Simulation summary

Crystal & Space group & Case & Functional & Remark & Result \\
\hline
RbLi2Sb & Fm-3m & - & DFT (PBEsol) & - & bulk modulus 25 GPa \\
HfTiMnNi & P4mm & - & WC & - & density of states within about 0.2 eV of the Fermi level 0.760 states/eV per atom; mean Fermi velocity 3.209 10⁵ m/s \\
ordered Cd0.4Hg0.6S0.4Te0.6 & R3m & - & PET-OMAD-S+D3(BJ) (machine-learned potential) & - & elastic constant C44 9.70 GPa; Poisson's ratio (Hill average) 0.392; longitudinal speed of sound in a polycrystal 3.022 km/s; transverse speed of sound in a polycrystal 1.275 km/s; elastic Debye temperature 139.1 K \\
rhombohedral Al4C3 & - & (11-20) plane strained biaxially by +0.75% & PET-OMAD-S (machine-learned potential) & - & energy relative to the unstrained cell 1.290 meV/atom; mean in-plane stress, positive in tension 2.416 GPa \\
BaAuGe & P-6m2 & - & SCAN & - & volume 27.8 Å³/atom \\
W2TiC2Si & Cm & - & DFT (PBEsol) & - & density of states within about 0.2 eV of the Fermi level 0.333 states/eV per atom; Drude plasma energy (mean over directions) 1.540 eV; resistivity times mean free path, ρλ (mean over directions) 50.20 10⁻¹⁶ Ω m² \\
ScNbO4 & C2/m & - & r2SCAN+D3(BJ)-ATM & - & volume 13.6 Å³/atom \\
Ba2CrTaSO5 & I4mm & - & DFT (PBEsol) & not the ground state; without LO-TO splitting & top optical phonon 702 cm-1 \\
PdNiTe4 & P2/m & +4.5% shear deformation between [001] and [010] & PBEsol+DMFT & - & largest lasting moment of a d shell in the paramagnet 0.082 μB; largest instantaneous moment of a d shell 1.012 μB; mass enhancement of the quasiparticles 1.091 \\
Ti3Mo2 & I4/mmm & - & hybrid DFT (HSE06) & - & energy of formation 0.00 eV/atom \\
CsSiH2 & C2 & - & mBEEF & - & volume 29.2 Å³/atom \\
CsBrF6 & R-3m & (11-20) plane strained biaxially by +1.5% & SG4 & - & energy relative to the unstrained cell -0.320 meV/atom; mean in-plane stress, positive in tension 0.199 GPa \\
TaRhCoCu & F-43m & - & hybrid DFT (HSE06) & - & density of states within about 0.2 eV of the Fermi level 0.150 states/eV per atom; mean Fermi velocity 5.086 10⁵ m/s; shear modulus (Hill average) 78.18 GPa; Young's modulus (Hill average) 211.7 GPa; elastic constant C11 291.0 GPa; elastic constant C12 216.1 GPa \\
Sr4BiTe2Br & I4/mmm & - & DFT (r2SCAN) & - & lowest optical phonon at the zone centre (negative if imaginary) 46.88 cm⁻¹ \\
ordered Sc0.5In0.5N & I4_1/amd & - & PBEsol on HSE06 bands with spin–orbit coupling & - & electron mobility at 300 K (mean over directions) 804.9 cm²/(V s); electron mobility at 300 K (in the basal plane) 616.1 cm²/(V s); electron mobility at 300 K (along c) 1182 cm²/(V s); electron mobility at 300 K (in the strained plane, on average) 616.1 cm²/(V s); electron mobility at 300 K (normal to the strained plane) 1182 cm²/(V s) \\
ScIr2Al3 & P6/mmm & - & MACE-MPA-0 (machine-learned potential) & without LO-TO splitting & top optical phonon 415 cm-1 \\